First-principles data

1. RbKS (F-43m): r2SCAN density 2.365 g/cm³, mean distance to the nearest neighbour 3.293 Å, lattice constant a 7.605 Å, mean distance from the S site to its 8 nearest neighbours 3.293 Å